Calculated properties

When H in an interstitial position in cubic ScAl (Pm-3m) (most stable site, H next to 2 Al and 4 Sc, H taken from H2 gas) is calculated with r2SCAN+rVV10 on rescaled r2SCAN geometries (remark: not checked against measurements), the solution energy (without zero-point energy) is 0.19 eV and the solution energy (with zero-point energy from r2SCAN) is 0.20 eV.